Computed values

crystal	method	remark	ΔE of reaction with adsorbates at infinite separation [eV]
reaction CH3C(CH2)CHC(CH3)CH2O* + O* → CH3C(CH)CHC(CH3)CH2O* + OH* on the Ru(10-11) surface	r2SCAN+rVV10//rev-vdW-DF2	not checked against measurements	-0.01
reaction cyclo[CH2CHCHCHCHCH]* → C6H6* + H* on Si-terminated C49-TiSi2(021) (axes a < c < b)	r2SCAN+rVV10//rev-vdW-DF2	not checked against measurements; the surface itself rearranges	0.00